Simulation summary

rhombohedral MoN3Ta2 in R32, rhombohedral | r²SCAN | theoretical density 13.06 g/cm³ | average distance from each atom to its closest neighbor 2.205 Å | lattice parameter a 5.066 Å | c-axis lattice parameter 8.578 Å | average distance from Mo to its 6 nearest neighbors 2.221 Å | average distance from Ta to its 6 nearest neighbors 2.208 Å
(10-10) α-Ti surface, 12.7 Å film | PBE | N(E) within ~0.2 eV of E_F 1.568 states/eV per atom